substitutional Cl at the O site in low-density amorphous InGaZnO4 (ρ = 4.75 g/cm³) by r²SCAN (remark: a learned potential made the glass; not checked against measurements; the sites that gave a value needn't be typical) => standard deviation across sites of the reaction energy ΔE for V_O (q = 0) + ½Cl2 → filled vacancy (q = +1) at EF = E_CBM 0.38 eV, standard deviation across sites of the reaction energy ΔE for V_O (q = +2) + ½Cl2 → filled vacancy (q = +1) at EF = E_CBM 0.83 eV